When the reaction O-H* + PCl3 → O-PCl2* + HCl on model SiOCH: methylated a-SiO₂, 2.8 Si-CH₃ nm⁻², 1.4 OH nm⁻² (in-plane cell area 1.45 nm²) is calculated with rev-vdW-DF2//r2SCAN+rVV10 (remark: r2SCAN+rVV10 missed its lab check on barriers; one patch of a glass that a learned potential made; the slab may have a lower form), the reaction barrier from the adsorbed state is 1.32 eV and the apparent activation energy relative to the separated reactants is 0.84 eV.
When the etch step (*Ge)(*Si)(*SiF)SiF → the surface without it + SiF2(g) (SiF2 leaving, with its neighbour's F; Ge in place of one of the site's Si neighbours) on silicon (100)-(2×1) with a single fluorine on each dimer atom (1.18 nm² slab cell) is calculated with r2SCAN+rVV10 (remark: this method missed its lab check on barriers; a spin crossing wasn't calculated; for the first to leave a perfect terrace; the products lie above the transition state; the saddle covers only part of the step), the activation barrier is 4.06 eV and the overall energy barrier, desorption included (largest energy rise from any state to any later state) is 4.75 eV.
We ran rev-vdW-DF2//r2SCAN+rVV10 on the reaction Mo(C6H6)2 → C12H11Mo* + H* (by C-H scission) on bare Co(0001) (0.84 nm² cell) (remark: r2SCAN+rVV10 missed its lab check on barriers; a higher saddle may lie on the way; crowded by its periodic images; the adsorbed molecule has a nearly broken bond) and found that its reaction barrier from the adsorbed state is 0.91 eV.
We ran HSE06-D3(BJ)//r2SCAN+rVV10 with a CCSD(T) cluster correction on the etch step (*N)2(*NH)SiF + HF(g) → (*N)2SiF2···*NH2 (HF adding across the Si-N back bond (to *NH); biaxially strained by +2%) on β-Si3N4(0001) with 6.0 NH2 and 6.0 NH per nm² (1.56 nm² cell) (remark: r2SCAN+rVV10 missed its lab check on barriers) and found that its activation energy E_a with respect to the adsorbed reactant state is 1.22 eV, its E_TS (relative to separated reactants) is 0.78 eV and its reverse barrier is 0.51 eV.
We ran HSE06-D3(BJ)//r2SCAN+rVV10 on the reaction Si-H* + Hf(NEtMe)4 → Si-Hf(NEtMe)3* + HNEtMe (ligand exchange on a hydrogen-ended surface) on H/Si₀.₅Ge₀.₅(100)-(2×1) with 1 H on every dimer atom (in-plane supercell area 1.22 nm²) (remark: not checked against measurements; a lower path may exist; one random arrangement of the alloy) and found that its energy barrier measured from the adsorbed state is 0.60 eV, its TS energy vs. separated reactants is -0.44 eV, its energy barrier of the reverse surface reaction, from adsorbed products is 0.42 eV and its overall activation energy, largest rise from any state to a later one, with desorption included is 0.60 eV.
When the reaction MoO2Br2 → MoO2Br* + Br* on clean TiN(100) (in-plane cell area 1.16 nm²) is calculated with rev-vdW-DF2//r2SCAN+rVV10 (remark: r2SCAN+rVV10 missed its lab check on barriers), the reaction barrier from the adsorbed state is 0.67 eV and the apparent activation energy relative to the separated reactants is -3.48 eV.